Calculated properties

We ran DFT (r2SCAN) on chlorine grain-boundary diffusion along the CSL Σ5 (210)[001] symmetric tilt boundary in face-centred cubic gold (remark: this method missed its lab check) and found that its segregation energy from its most stable site in bulk Au (negative if bound) is -0.68 eV.